r2SCAN+rVV10 predicts that ordered Mg0.5Hg0.5Te [Pmn2_1] has a n(Hg 5d) per atom summed over filled states of 10, a normalized first moment of the occupied Hg 5d projected density of states about the VBM of -6.69 eV, a n(Te 5s) per atom summed over filled states of 1.9, a normalized first moment of the occupied Te 5s projected density of states about the VBM of -10.87 eV, a n(Te 5p) per atom summed over filled states of 5.1 and a normalized first moment of the occupied Te 5p projected density of states about the VBM of -2.03 eV.

r2SCAN+rVV10 predicts that TaNbCSe2 [P3m1] has a ħω_p (intraband, unscreened) of 3.15 eV, a minimum unscreened plasma energy over polarizations of 0.76 eV, a first (lowest) plasmon energy of 21.82 eV, a solar absorptance of an opaque sample of 52 %, a daylight transmittance of a 10 nm film of 42 % and a width of the hyperbolic frequency range of 0.00 eV.

r2SCAN gives the Ba-Pt-Ga compound Ba2PtGa3 [Pmm2] a bulk elastic modulus of 48 GPa.

r2SCAN+U gives CaVP2O7 [P2_1/c] an avg. Bader charge (Ca) of 1.66 e, an avg. Bader charge (V) of 1.61 e, an avg. Bader charge (P) of 3.89 e and an avg. Bader charge (O) of -1.58 e.

r2SCAN gives thallium strontium oxide (Tl2Sr3O6) [Pbam] a NN Tl–O separation of 2.07 Å and a NN Sr–O separation of 2.47 Å.

r2SCAN predicts that BaPt3As3 [Pm-3n] has a volume of 23 Å^3/atom.

r2SCAN gives sodium manganese plutonium sulfide (Na2MnPuS4) [P2/m] a formation energy of -1.5 eV per atom.

r2SCAN gives hafnium nickel boride (HfNi2B4) [Immm] a mean interband ε″ (800–2500 nm) of 29.

r2SCAN+U gives ludwigite-type Ni2GaO2(BO3) a hole effective mass along [010] of 1.3 m0 and a c-axis hole mass mh,c of 5.2 m0.

r2SCAN gives chromium monosilicide [P4/nmm] a ħω_p (intraband, unscreened) of 3.23 eV, a minimum unscreened plasma energy over polarizations of 2.37 eV, a first (lowest) plasmon energy of 21.72 eV, a solar absorptance of an opaque sample of 46 %, a daylight transmittance of a 10 nm film of 29 % and a width of the hyperbolic frequency range of 0.00 eV.

r2SCAN gives the Mg-Mn-Ni compound MgMnNi4 [F-43m] a net magnetization of 1.0 Bohr magnetons per atom.

r2SCAN+U+rVV10 gives lead manganese iodide (PbMn2I8) [C2/m] a NN Mn–I separation of 2.66 Å, a shortest I–I distance of 2.83 Å and a NN Pb–I separation of 3.19 Å.